{"formula": "BaLa4S6", "sg": "Cmcm", "xc": "r2SCAN+rVV10", "band centre from the Fermi level (filled shells, S 3p) [eV]": -3.90}
{"formula": "orthorhombic barium copper zirconium telluride Ba2CuZrTe5", "sg": "Cmc21", "xc": "r2SCAN+rVV10", "band centre from the Fermi level (filled shells, Te 5s) [eV]": -10.50, "electrons per atom (filled shells, Te 5p)": 4.9, "band centre from the Fermi level (filled shells, Te 5p) [eV]": -2.05}